{"formula": "the gas-phase reaction TiCp2I2 → TiCp2I + I", "xc": "r²SCAN-D4//PBE0-D3(BJ)", "bond dissociation enthalpy at 298 K [kJ/mol]": 183.5}
{"formula": "the gas-phase dissociation SnCl4(OH2) → SnCl3(OH2) + Cl", "xc": "B2GP-PLYP-D3(BJ)//ωB97X-D3(BJ)", "remark": "not checked against measurements", "bond dissociation energy at 0 K [eV]": 3.39}
{"formula": "α-cristobalite SiO2(101) with 4.9 single silanols per nm²", "case": "reaction O-SiHMe2* + H → O-SiHMe(CH2)* + H2 (hydrogen abstraction by a radical; following O-H* + SiH2Me2 → O-SiHMe2* + H2; the grafted Si is bonded to one O of the surface), 1.63 nm² cell", "xc": "HSE06-D3(BJ)//r²SCAN+rVV10 with a ωB97M-V cluster correction", "remark": "not checked against measurements", "reaction energy (from the separated reactants to the separated products) [eV]": 0.00, "reaction energy (from the separated reactants to the adsorbed products, before desorption) [eV]": -0.02, "desorption energy of the gaseous product [eV]": 0.03}
{"formula": "clean Si(001)-(2×1) with a single substitutional Ga in the top layer, at the nearest equivalent site not directly bonded to the reaction site", "case": "reaction PH3(g) → PH2* + H* (dissociative adsorption) at the two atoms of one dimer (bare Si and bare Si), 2.36 nm² cell", "xc": "r²SCAN+rVV10", "remark": "this method missed its lab check on barriers; the adsorbed state is at another site", "activation barrier (from the adsorbed state) [eV]": 0.80}
{"formula": "reaction RuO(PhEt)* → Ru(PhEt)* + O* on Ru(10-11)", "case": "PhEt: ethylbenzene", "xc": "RPBE//rev-vdW-DF2", "remark": "the top lies below the separated reactants or products", "activation barrier from the adsorbed reactant [eV]": -0.02}
{"formula": "gas-phase dissociative electron attachment e⁻ + TaCl2(NMe2) → TaCl(NMe2)⁻ + Cl", "xc": "ωB97M-V//ωB97X-D3(BJ)", "remark": "not checked against measurements; a ground state's spin is unsure; spin-contaminated", "thermochemical threshold energy at 0 K [eV]": 4.13}
{"formula": "amorphous In-Ga-Zn oxide (In:Ga:Zn = 1:1:4)", "case": "Zn atom (neighbours O at 1.95, 1.97 and 2.01 Å; nearest metal Zn at 3.08 Å; 1.95 Å from the defect) with the most spin in its sphere at an O vacancy (charge +1; the missing O was bonded to 3 Zn; nearest metals Zn at 1.9 Å, Zn at 1.9 Å, Zn at 2.5 Å, Zn at 3.0 Å and Zn at 3.0 Å)", "xc": "r²SCAN", "remark": "a learned potential made the glass; it may ionize in a larger cell; this form is never the stable one in HSE06", "net s spin on the atom (in its PAW sphere) [electrons]": 0.060, "net p spin on the atom (in its PAW sphere) [electrons]": 0.042, "net d spin on the atom (in its PAW sphere) [electrons]": 0.003}
{"formula": "bond-breaking step that turns adsorbed CH₃CHCH into adsorbed CH₃CHC plus hydrogen adatom on Al/Co-terminated CoAl(110)", "xc": "r²SCAN+rVV10//rev-vdW-DF2", "remark": "not checked against measurements; the slab's lower magnetic state isn't used", "reaction energy (each species adsorbed separately) [eV]": -0.59}